TaHS2 (space group P6_3/mmc, No. 194) (temperature: 300, bands: hse06, carriers: holes, doping: 19) was studied in r²SCAN's bands fitted to HSE06's (with spin-orbit coupling), where its E_g used (HSE06+SOC) equals 2.62 eV.

RbAuS (space group Cmcm) (temperature: 300, bands: hse06, carriers: holes, doping: 19) was studied in r²SCAN's bands fitted to HSE06's (with spin-orbit coupling), where its E_g used (HSE06+SOC) equals 2.84 eV.